Simulation summary

At the MS2 level, ZrTi2Fe2Cu (space group I4mm, No. 107) (remark: doubtful: it includes the strain energy of another functional's geometry) shows a formation energy referenced to the P4/mmm phases of Zr3Fe2Cu and Ti3Fe2Cu of 34.61 meV/atom.